## FePd2O6, neutral Pd-on-Fe antisite in a sheet, 36-atom cell
DFT (LDA) results
electronic density of states near the Fermi level (within about 0.4 eV): 0.312 states/eV per atom
spin polarization around the Fermi energy: -92.12 %
net spin magnetic moment per cell: 5.998 μB
maximum atom-resolved spin moment: 1.725 μB

## Ti5Ta3C4 (Cm), nitrogen substituting for carbon (N_C) (next to 2 Ta and 4 Ti), 1 in every 8 substituted
DFT-PBEsol results
electronic density of states near the Fermi level (within about 0.4 eV): 0.661 states/eV per atom

## LaPdSn (Pnma), (001) surface, 15.8 Å film
MS-PBEl results
remark: doubtful: it includes the strain energy of another functional's geometry
surface energy γ: 1.21 J m⁻²

## PdNiCu2(10-10) slab (R-3m), 6.7 Å slab
WC results
electronic density of states near the Fermi level (within about 0.2 eV): 0.946 states/eV per atom
spin polarization around the Fermi energy: -44.17 %
maximum atom-resolved spin moment: 0.639 μB

## greenockite (CdS), tin substituting for cadmium (Sn_Cd), 1 in every 24 substituted
PET-MAD-S 1.6 (machine-learned potential) results
substitutional energy: 1.62 eV

## MgAu8Ga2(110) slab (C2/m), 7.7 Å slab
optB88-vdW results
electronic density of states near the Fermi level (within about 0.2 eV): 0.256 states/eV per atom

## D03 Fe3Ga
DFT-PBEsol results
electronic density of states near the Fermi level (within about 0.4 eV): 0.953 states/eV per atom
spin polarization around the Fermi energy: -31.17 %
maximum atom-resolved spin moment: 2.437 μB
observed: ordered moment = 2.18 μB (for Fe, 298 K, site D)

## Sr2ZnSb2 (Cmc21), indium substituting for zinc (In_Zn), 1 in every 6 substituted
DFT-HSE06 results
theoretical widest band gap in the vicinity of the Fermi level: 0.781 eV
theoretical occupied-unoccupied gap: 0.000 eV

## HfTi5Si4 (P4/m)
DFT-PBEsol results
cell volume per atom: 15.3 Å3/atom

## A15 V3Pt (Pm-3n)
MACE-MPA-0 (machine-learned potential) results
polycrystalline P-wave velocity: 5.485 km s⁻¹
transverse wave speed cT in a polycrystalline solid: 2.879 km s⁻¹
Debye temperature derived from elastic moduli: 398.9 K

## A15 V3Ni
r²SCAN+rVV10 results
electronic density of states near the Fermi level (within about 0.4 eV): 1.272 states/eV per atom

## Li8TeSe3O16 (P2), neutral lithium vacancy (V_Li) (site 3 of 5), 28-site supercell
DFT-r2SCAN results
net spin magnetic moment per cell: 1.001 μB